Calculated properties

Calculations on sidorenkite (MnNa₃CPO₇) (ε_[001] = +2%, uniaxial) with PBE+U yield a largest spin moment on one atom of 4.641 μB.